DFT results

Within PBEsol, θ-CuAl2 (101)[010] STGB containing Mn substituted for Cu (1.08 solutes per nm² of boundary) (remark: not checked against measurements; a lower structure of the clean boundary exists; the solute's site lies off the boundary plane) is found to have a segregation energy from the same sort of site in bulk CuAl2 (negative if bound) (most stable site) of -0.10 eV.